DFT results

[PBEsol] hexagonal Y₃PdIn₅ (P6̄2m): C33 = 122.5 GPa, C44 = 64.75 GPa, Poisson's ratio (Voigt–Reuss–Hill average) = 0.246, polycrystalline longitudinal elastic wave velocity v_l = 4.374 km/s, S-wave velocity of the polycrystalline material = 2.540 km/s, Debye temperature from elastic wave velocities = 293.9 K
[PBEsol] trigonal SrLaPt₂P₂ (P3̄m1): C33 = 134.8 GPa, C44 = 43.66 GPa, Poisson's ratio (Voigt–Reuss–Hill average) = 0.307, polycrystalline longitudinal elastic wave velocity v_l = 4.378 km/s, S-wave velocity of the polycrystalline material = 2.309 km/s, Debye temperature from elastic wave velocities = 278.2 K